Computed values

## Ru(0001), with a quarter layer of O in hcp hollows (2×2), recoil ejection of Ru from the surface, kick along the outward normal to the Ru atom, which has 10 Ru-Ru and 1 Ru-O bonds to the surface and lies 1.14 Å below the highest atom, 1.01 nm² cell at 0 K, one trajectory after a recoil of 9.66 eV
r2SCAN molecular dynamics results
Ru rise (t = 13.82 fs): 0.57 Å
Ru rise (t = 25.67 fs): 1.02 Å
Ru rise (t = 41.13 fs): 1.55 Å
Ru rise (t = 58.47 fs): 2.08 Å
Ru rise (t = 76.47 fs): 2.54 Å
Ru rise (t = 97.47 fs): 3.00 Å